First-principles data

Calculations on a sheet of 2H-VS2 [P63/mmc] (3 layers) with PBE+D3(BJ) yield a net moment of 0.3 μB per atom.

Calculations on Mn3AlC [Pm-3m] with LDA yield a net moment of 0.9 μB per atom. As measured, it has a saturation moment per atom of 0.756 μB.

Calculations on a freestanding sheet of alpha-titanium tribromide (1 layer) with LDA yield a net moment of 0.2 μB per atom.

Calculations on L12 Ni$_{3}$Mn with PBEsol yield a net moment of 1.2 μB per atom. In the lab, it shows a saturation moment per atom of 1.02 μB (Cu3Au type (L1_2)).

Calculations on NbVO4 [Cmmm] with r²SCAN yield a net moment of 0.3 μB per atom.

With PBEsol, we obtain for a (001) slab of CoNi intermetallic [Fd$\bar{3}$m, #227] (3.5 Å film) a net moment of 1.3 μB per atom.

Calculations on a (0001)-oriented film of cobalt (Co) (about 10 Å thick, with Cu for the outermost Co) with LDA yield a net moment of 0.9 μB per atom.

Calculations on a (11$\bar{2}$0)-oriented NaCrSSe surface [R3m, #160] (7.4 Å film) with LDA yield a net moment of 0.8 μB per atom.

Calculations on a (110) slab of titanium chromium nitride TiCrN$_{2}$ [P4/mmm, #123] (4.2 Å film) with PBE yield a net moment of 0.5 μB per atom.

With r²SCAN, we obtain for Ni2MnAl [P4/mmm] a net moment of 1.1 μB per atom.

Calculations on a sheet of α-TiCl3 [R-3] (2 layers) with LDA yield a net moment of 0.2 μB per atom.

With PBE, we obtain for a (001) slab of RhCo$_{2}$ intermetallic [Immm, #71] (3.8 Å film) a net moment of 1.5 μB per atom.

Calculations on the (001) surface of Pt2Ni3 [C2/m] (8.3 Å film) with PBEsol yield a net moment of 0.6 μB per atom.

With revPBE, we obtain for the manganese cobalt iridium silicide Mn$_{2}$CoIrSi$_{2}$ [Pmc2$_{1}$, #26] a net moment of 1.0 μB per atom.

With LDA, we obtain for a (100) film of WRuO4 (about 10 Å thick ({110} on the underlying tetragonal axes), with Se for the outermost O) a net moment of 0.1 μB per atom.

With PBE, we obtain for the (101) surface of Co2B [I4/mcm] (4.8 Å film) a net moment of 0.7 μB per atom.